Computed values

ωB97M-V/C-PCM//B3LYP-D4 predicts that the aqueous cleavage of the Hf-O bond of Hf(OH)3-OHf(OH)3 (a cluster model of HfO2) by H3PO4 (no further explicit waters, etchant at 1 mol/L, a path on which the metal first binds the new group) (remark: this method missed its lab check; includes the metal's uptake of water; the metal may hold too few waters; forms with a further bridge, which can be much lower, were left out) has a Gibbs energy of the fifth transition state relative to the separated reactants (Hf-O breaks, 25 °C) of -23.9 kJ/mol and a Gibbs energy of the product complex relative to the separated reactants (25 °C) of -21.2 kJ/mol.
ωB97M-V/C-PCM//B3LYP-D4 predicts that the oxidation of the Cd–Se bond in the CdSe cluster model Cd(OH)(H2O)2-SeH by Br2 in aqueous solution (stepwise oxidative pathway, 1 M etchant, 3 added explicit waters) (remark: this method missed its lab check; the vibrations don't confirm a saddle; includes the metal's uptake of water; the metal may hold too few waters) has a Gibbs energy of the fifth transition state relative to the separated reactants (Cd-Se breaks, 25 °C) of -107.6 kJ/mol.
LC-ωPBE-D3(BJ)/SMD//B3LYP-D4 predicts that the aqueous cleavage of the Ta-O bond of TaO(OH)2-OTaO(OH)2 (a cluster model of Ta2O5) by HO2⁻ (keeping its O-O bond) (3 further explicit waters, etchant at 1 mol/L, a path on which the metal first binds the new group) (remark: this method missed its lab check; no saddle was found, so a constrained structure stands in for it; includes the metal's uptake of water; the metal may hold too few waters; forms with a further bridge, which can be much lower, were left out) has a Gibbs energy of the fifth transition state relative to the separated reactants (Ta-O breaks, 25 °C) of -105.0 kJ/mol.